Simulation summary

- Ba(IO3)2 (C2/c, no. 15): r2SCAN meta-GGA highest polar longitudinal frequency 822 cm-1
- CsErS2 (P63/mmc): r²SCAN and r²SCAN+rVV10 highest polar longitudinal frequency 297 cm-1
- Sr8PtSi2O14 (C2): r2SCAN meta-GGA highest polar longitudinal frequency 978 cm-1
- La5GaSe8 (I-4, no. 82): r²SCAN and r²SCAN+rVV10 highest polar longitudinal frequency 208 cm-1
- AgSbS3 (R-3, no. 148): r²SCAN and r²SCAN+rVV10 highest polar longitudinal frequency 336 cm-1
- CoSF (P2/m, no. 10): r²SCAN and HSE06 highest polar longitudinal frequency 388 cm-1
- Chinese blue (BaCuSi4O10): r²SCAN and HSE06 highest polar longitudinal frequency 1294 cm-1
- jadeite (NaAlSi2O6): r2SCAN meta-GGA highest polar longitudinal frequency 1185 cm-1
- Ag4HgGe2S7 (Cc, no. 9): r2SCAN meta-GGA highest polar longitudinal frequency 422 cm-1
- BaMg3TiN4 (Cm): r2SCAN meta-GGA highest polar longitudinal frequency 783 cm-1
- SrCaFe(PO4)2 (P-1): r²SCAN+U and HSE06 highest polar longitudinal frequency 1160 cm-1
- Ni2V2O7 (C2/m, no. 12): r²SCAN+U and HSE06 highest polar longitudinal frequency 1045 cm-1